crystal & space group & system & theory & result \\
\hline
zinc-blende GaAs & F-43m & -1.2% biaxial strain in the (001) plane & GGA-PBE & strain energy 2.392 meV atom⁻¹; average in-plane normal stress (+ tensile, − compressive) -1.323 GPa \\
Zn2SeTe & P-4m2 & - & PET-MAD-S 1.6 (machine-learned potential) & volume 25.5 A^3/atom \\